{"compound": "gas-phase ion-pair formation e⁻ + Mo(PhEt)(CO)3 → Mo(CO)3⁻ + PhEt⁺ + e⁻", "system": "PhEt: ethylbenzene", "method": "ωB97M-V//ωB97X-D3(BJ)", "remark": "not checked against measurements", "thermochemical threshold energy at 0 K [eV]": 10.29}
{"compound": "gas-phase dissociative ionization e⁻ + Ge(allyl)Cl3 → Ge(allyl)Cl2⁺ + Cl + 2 e⁻", "method": "ωB97M-V//ωB97X-D3(BJ)", "remark": "not checked against measurements", "thermochemical threshold energy at 0 K [eV]": 11.47}
{"compound": "gas-phase dissociative electron attachment e⁻ + NEtMe2 → NEtMe + CH3⁻", "system": "parent molecule: ethyldimethylamine", "method": "B2GP-PLYP-D3(BJ)//ωB97X-D3(BJ)", "remark": "not checked against measurements", "thermochemical threshold energy at 0 K [eV]": 3.20}
{"compound": "the gas-phase dissociative electron attachment e⁻ + YCl2(OEt) → YCl2 + OEt⁻", "method": "ωB97M-V//ωB97X-D3(BJ)", "remark": "not checked against measurements", "thermochemical threshold energy at 0 K [eV]": 3.49}
{"compound": "gas-phase dissociative ionization e⁻ + SiCl2(OtBu) → SiCl2⁺ + OtBu + 2 e⁻", "method": "B2GP-PLYP-D3(BJ)//ωB97X-D3(BJ)", "remark": "not checked against measurements", "thermochemical threshold energy at 0 K [eV]": 12.73}
{"compound": "gas-phase dissociative electron attachment e⁻ + TeH(NMe2) → Te(NMe2) + H⁻", "method": "B2GP-PLYP-D3(BJ)//ωB97X-D3(BJ)", "remark": "not checked against measurements", "thermochemical threshold energy at 0 K [eV]": 1.90}
{"compound": "the gas-phase ion-pair formation e⁻ + CHFI2 → CHFI⁺ + I⁻ + e⁻", "method": "ωB97M-V//ωB97X-D3(BJ)", "remark": "not checked against measurements", "thermochemical threshold energy at 0 K [eV]": 7.18}
{"compound": "the gas-phase dissociative electron attachment e⁻ + [AlF3]2 → AlF3⁻ + AlF3", "method": "CCSD(T)//ωB97X-D3(BJ)", "remark": "not checked against measurements", "thermochemical threshold energy at 0 K [eV]": 1.21}
{"compound": "the gas-phase dissociative ionization e⁻ + Ta(OEt)5 → Ta(OEt)4 + OEt⁺ (rearranged) + 2 e⁻", "method": "ωB97M-V//ωB97X-D3(BJ)", "remark": "not checked against measurements", "thermochemical threshold energy at 0 K [eV]": 10.71}
{"compound": "gas-phase electron-impact dissociative ionization SiH(NH2) + e⁻ → NH2⁺ + SiH + 2e⁻", "method": "B2GP-PLYP-D3(BJ)//ωB97X-D3(BJ)", "remark": "not checked against measurements", "thermochemical threshold energy at 0 K [eV]": 15.54}
{"compound": "gas-phase dissociative electron attachment e⁻ + SiH3(NHMe) → SiH3⁻ + NHMe", "method": "ωB97M-V//ωB97X-D3(BJ)", "remark": "not checked against measurements", "thermochemical threshold energy at 0 K [eV]": 2.66}
{"compound": "gas-phase ion-pair formation e⁻ + Mo(iPrCp)2H → Mo(iPrCp)H⁺ + iPrCp⁻ + e⁻", "method": "ωB97M-V//ωB97X-D3(BJ)", "remark": "not checked against measurements; a ground state's spin is unsure", "thermochemical threshold energy at 0 K [eV]": 9.37}
{"compound": "dissociative (e,2e) reaction of gas-phase MoO2F2 leading to neutral MoO2F and the F⁺ ion", "method": "B2GP-PLYP-D3(BJ)//ωB97X-D3(BJ)", "remark": "not checked against measurements", "thermochemical threshold energy at 0 K [eV]": 23.06}
{"compound": "dissociation of an isolated TaO(NH2)3 molecule into Ta(NH2)3 and O⁻ upon capture of a free electron", "method": "ωB97M-V//ωB97X-D3(BJ)", "remark": "not checked against measurements", "thermochemical threshold energy at 0 K [eV]": 6.82}
{"compound": "ReOCl⁺ formation from gas-phase ReOCl2 (e⁻ + ReOCl2 → ReOCl⁺ + Cl + 2e⁻)", "method": "r²SCAN-D4//ωB97X-D3(BJ)", "remark": "not checked against measurements", "thermochemical threshold energy at 0 K [eV]": 13.27}
{"compound": "the gas-phase dissociative electron attachment e⁻ + CClI3 → CI3 + Cl⁻", "method": "B2GP-PLYP-D3(BJ)//ωB97X-D3(BJ)", "remark": "not checked against measurements", "thermochemical threshold energy at 0 K [eV]": -0.74}
{"compound": "gas-phase dissociative electron attachment e⁻ + HfCp2(OH) → HfCp(OH) + Cp⁻", "method": "B2GP-PLYP-D3(BJ)//ωB97X-D3(BJ)", "remark": "not checked against measurements", "thermochemical threshold energy at 0 K [eV]": 2.71}
{"compound": "gas-phase dissociative ionization e⁻ + Si(OMe)4 → Si(OMe)3⁺ + OCH3 + 2 e⁻", "method": "B2GP-PLYP-D3(BJ)//ωB97X-D3(BJ)", "remark": "not checked against measurements", "thermochemical threshold energy at 0 K [eV]": 11.29}
{"compound": "the gas-phase dissociative ionization e⁻ + GaMe3(OH2) → GaMe2(OH2)⁺ + CH3 + 2 e⁻", "method": "B2GP-PLYP-D3(BJ)//ωB97X-D3(BJ)", "remark": "not checked against measurements", "thermochemical threshold energy at 0 K [eV]": 8.27}
{"compound": "the gas-phase ion-pair formation e⁻ + Te(SiMe3)2 → Te(SiMe3)⁻ + SiMe3⁺ + e⁻", "method": "B2GP-PLYP-D3(BJ)//ωB97X-D3(BJ)", "remark": "not checked against measurements", "thermochemical threshold energy at 0 K [eV]": 7.02}
{"compound": "the gas-phase dissociative ionization e⁻ + GaCpMe2 → GaMe2 + Cp⁺ + 2 e⁻", "method": "PBE0-D3(BJ)//ωB97X-D3(BJ)", "remark": "not checked against measurements", "thermochemical threshold energy at 0 K [eV]": 11.14}
{"compound": "gas-phase dissociative ionization e⁻ + Pt(MeCp) → Pt⁺ + MeCp + 2 e⁻", "method": "r²SCAN-D4//ωB97X-D3(BJ)", "remark": "not checked against measurements", "thermochemical threshold energy at 0 K [eV]": 12.09}
{"compound": "dissociation of an isolated CF2ClI molecule into CF2Cl and I⁻ upon capture of a free electron", "method": "CCSD(T)//ωB97X-D3(BJ)", "remark": "not checked against measurements", "thermochemical threshold energy at 0 K [eV]": -0.89}
{"compound": "gas-phase dissociative ionization e⁻ + Mo(EtCp)2H2 → Mo(EtCp)H2 + EtCp⁺ + 2 e⁻", "method": "r²SCAN-D4//ωB97X-D3(BJ)", "remark": "not checked against measurements; a ground state's spin is unsure", "thermochemical threshold energy at 0 K [eV]": 12.48}